Task: estimate the SCAN result for Sc2HfPt2 (P-3m1).
Answer: computed band gap 0.00 eV

Task: estimate the r2SCAN result for ordered Mg0.5Zn0.5S0.5Se0.5 (P6_3mc) (P = 2 GPa).
Answer: change in volume -2.948 %

Task: estimate the PET-OMat-S (machine-learned potential) result for CoPt8 (I4/mmm).
Answer: shear modulus (Hill average) 65.62 GPa, Young's modulus (Hill average) 179.5 GPa, elastic constant C11 325.5 GPa, elastic constant C12 154.5 GPa, elastic constant C13 197.6 GPa and elastic constant C33 280.1 GPa

Q: What does rVV10 give for ScBr2Cl (P1) (remark: doubtful)?
A: The mean electron mass is 2.66 m_e.